Relaxed structures from a DFT study of a Si dangling bond (backed by two Si and one O) near the interface of HfO2 on Si(001)

They can include metastable forms and reference structures, such as a clean host or a free molecule. Learned potentials proposed many of the starting structures, and made any amorphous part.

A reaction's end (H6Hf39NO90Si104, net moment 1 μB), relaxed in HSE06:
240
Lattice="10.8885 0 0 0 10.8885 0 -0.3885 -0.5417 31.6355" pbc="T T T"
O 1.34 9.365 0.185
O 1.19 4.15 0.3
Si 7.647 8.396 0.409
Si 0.164 10.487 0.41
Si 5.376 10.721 0.448
Si 2.403 3.078 0.561
Si 5.829 4.977 0.75
Si 10.87 5.194 0.657
Si 2.395 8.232 0.71
Si 7.445 3.19 0.77
Si 1.232 1.323 1.688
Si 9.332 9.491 1.709
Si 6.539 1.345 1.866
Si 9.306 4.04 1.937
Si 3.972 4.111 1.942
Si 6.694 6.807 1.906
Si 3.933 9.515 1.89
Si 1.136 6.756 1.975
Si 8.02 -0.008 3.121
Si 10.727 2.614 3.149
Si 2.552 0.029 3.179
Si 5.283 8.137 3.235
Si 10.628 8.162 3.207
Si 5.216 2.667 3.292
Si 2.585 5.454 3.275
Si 8.052 5.486 3.297
Si 9.357 1.318 4.543
Si 1.19 4.027 4.528
Si 1.157 9.536 4.516
Si 6.667 9.528 4.528
Si 3.87 1.328 4.631
Si 6.628 4.079 4.568
Si 3.909 6.819 4.621
Si 9.379 6.818 4.656
Si 5.289 -0.03 5.912
Si 10.701 -0.024 5.917
Si 2.522 2.709 5.948
Si 8.004 2.705 5.895
Si 5.267 5.43 5.942
Si 10.756 5.411 5.919
Si 2.516 8.184 5.911
Si 7.985 8.182 5.941
Si 1.16 1.345 7.28
Si 6.638 1.349 7.269
Si 3.898 4.071 7.299
Si 9.366 4.064 7.253
Si 1.198 6.79 7.289
Si 6.627 6.809 7.278
Si 3.906 9.515 7.261
Si 9.349 9.52 7.302
Si 2.547 -0.009 8.604
Si 7.987 -0.003 8.648
Si 5.272 2.701 8.635
Si 10.709 2.717 8.631
Si 8.008 5.439 8.591
Si 10.708 8.145 8.641
Si 5.248 8.152 8.625
Si 2.551 5.439 8.662
Si 6.651 4.095 9.948
Si 3.883 1.34 9.983
Si 9.358 1.367 9.99
Si 1.177 4.066 10.008
Si 3.921 6.796 10.012
Si 9.347 6.771 9.988
Si 1.205 9.517 9.969
Si 6.592 9.522 9.984
Si -0.138 0.01 11.313
Si 8.011 2.763 11.312
Si 5.29 5.412 11.336
Si 7.938 8.119 11.302
Si 2.553 8.168 11.344
Si 5.22 -0.014 11.354
Si 2.542 2.696 11.361
Si 10.714 5.432 11.368
Si 9.345 9.501 12.547
Si 6.582 1.445 12.601
Si 3.935 4.05 12.696
Si 9.355 4.08 12.742
Si 1.227 6.786 12.698
Si 6.606 6.771 12.725
Si 1.191 1.35 12.755
Si 3.873 9.51 12.759
Si 7.969 0.033 13.771
Si 10.679 8.171 13.929
Si -0.138 2.748 14.118
Si 5.276 2.716 14.097
Si 2.62 5.414 14.056
Si 7.98 5.431 14.094
Si 5.204 8.092 14.092
Si 2.541 0.003 14.156
Si 6.662 9.586 15.126
Si 9.235 1.326 15.226
Si 9.451 6.78 15.365
Si 1.103 9.46 15.386
Si 3.97 1.328 15.53
Si 1.288 4.096 15.485
Si 3.875 6.747 15.569
Si 6.674 4.205 15.698
Si 8.113 8.36 16.41
Si 10.318 -0.252 16.53
Si 1.954 7.647 16.593
Si 5.537 -0.019 16.722
Si 7.668 2.299 16.673
H 7.699 4.906 16.656
Si 0.322 5.881 16.679
Si 2.889 2.961 16.857
Si 5.043 5.267 17.086
O 6.645 1.104 17.223
O 9.181 9.51 17.175
O 7.008 7.704 17.357
O 3.958 4.059 17.515
O 10.595 0.447 18.003
N 8.493 2.981 18.017
H 2.187 8.057 17.995
O 5.006 9.922 17.977
O 2.348 2.246 18.222
O 0.029 5.458 18.21
H 9.298 2.446 18.309
O 5.59 5.874 18.505
H 7.846 2.959 18.802
Hf 5.961 7.978 19.044
Hf 9.266 10.208 19.284
Hf 1.047 1.373 19.474
O 7.718 9.004 19.453
O 1.692 10.278 19.532
O 3.876 7.897 19.599
Hf 3.689 9.992 19.716
O 10.621 2.803 19.842
O 8.128 0.857 19.935
O 6.031 3.199 19.863
Hf 10.112 4.816 19.905
O 8.599 6.141 19.867
O 4.473 1.027 20.038
Hf 4.078 3.162 20.277
O 10.129 8.724 20.281
O 2.549 4.513 20.501
Hf 6.865 4.965 20.519
O 5.46 9.604 20.671
O 10.518 0.347 20.78
O 8.548 3.774 20.775
O 6.538 7.11 20.753
Hf 6.341 0.617 20.887
O 2.151 1.942 21.073
O 4.848 5.058 21.135
Hf 3.33 6.576 21.135
Hf 8.41 7.829 21.162
Hf 9.221 1.981 21.436
O 0.341 5.248 21.495
Hf 0.858 9.557 21.485
O 1.515 7.616 21.589
O 2.936 10.059 21.637
O 7.546 9.937 21.934
O 7.287 1.875 22.21
O 4.171 2.818 22.278
Hf 1.651 3.787 22.257
O 9.132 6.335 22.43
O 4.394 7.605 22.369
O -0.199 2.796 22.585
O 6.914 4.906 22.561
O 5.25 0.356 22.72
Hf 3.226 0.839 22.75
O 10.148 8.716 22.811
Hf 5.668 9.021 22.835
O 3.023 5.387 22.94
Hf 0.151 6.736 22.987
O 1.077 -0.29 23.288
Hf 5.023 4.516 23.278
O 7.431 7.962 23.251
O 9.269 0.741 23.389
O 2.068 2.241 23.664
Hf 8.613 9.75 23.739
O 0.852 5.03 24.048
Hf 7.852 6.003 24.048
Hf 0.248 1.454 24.101
Hf 6.739 1.47 24.131
O 1.621 7.713 24.346
O 3.309 -0.294 24.508
O 5.996 3.244 24.492
O 5.751 5.992 24.545
O 6.702 10.339 24.521
O 9.937 6.64 24.844
O 4.976 8.563 24.794
Hf 2.604 5.984 24.945
O 3.678 4.247 25.105
O 8.558 4.413 25.232
Hf 1.67 9.558 25.279
O 5.094 1.319 25.601
O 0.277 2.841 25.552
O 8.918 9.601 25.706
O 0.755 0.385 25.812
O 8 1.507 25.759
Hf 10.526 4.78 25.772
O 7.663 7.048 25.863
Hf 4.79 10.257 25.926
Hf 5.688 7.227 26.149
Hf 4.399 3 26.419
O 1.413 5.643 26.543
O 3.655 6.816 26.49
Hf 9.437 7.752 26.582
O 0.372 8.684 26.755
O 3.067 9.472 26.807
Hf 7.805 3.278 26.854
O 5.949 4.189 26.931
O 6.235 9.168 27.077
Hf 8.032 -0.15 27.305
Hf 0.5 1.811 27.373
O 2.531 2.688 27.36
O 9.786 3.366 27.358
O 9.907 5.969 27.514
O 9.837 0.48 27.867
O 4.516 0.299 27.957
O 7.108 1.68 28.007
Hf 2.335 6.648 28.119
O 6.128 6.717 28.154
O 8.919 8.891 28.213
O 1.448 0.205 28.566
O 3.684 5.274 28.687
Hf -0.055 9.711 28.704
O 4.754 2.934 28.79
O 7.839 4.301 28.753
Hf 3.137 9.914 28.82
Hf 5.868 4.868 28.914
Hf 10.098 4.606 29.027
O 1.662 8.445 29.01
O 0.543 2.965 29.094
O 6.967 -0.451 29.19
Hf 2.517 3.611 29.173
O 1.212 5.349 29.182
Hf 6.382 8.479 29.202
Hf 5.661 1.148 29.285
O 4.407 8.454 29.278
O 7.504 7.373 30.523
O 10.222 10.235 30.527
O 4.461 -0.017 30.669
O 2.773 2.434 30.766
O 5.367 4.849 30.825
H 7.263 2.31 30.925
O 9.786 5.111 30.916
H 2.657 7.011 31.192
O 6.106 9.035 31.609
